Calculated properties

Task: estimate the r2SCAN+rVV10 result for titanium triselenide (P2₁/m, monoclinic).
Answer: formation energy -1.0 eV per atom